DFT (r2SCAN) gives Fe6CoGe in R-3m a V/N of 12 Å³/atom. r²SCAN+rVV10 predicts that FrInBr3 in P-3 has a formation energy relative to the convex hull of 15 meV atom⁻¹, a ρ of 4.77 g/cm³ and an energy of formation including the spin-orbit interaction of -1.392 eV atom⁻¹.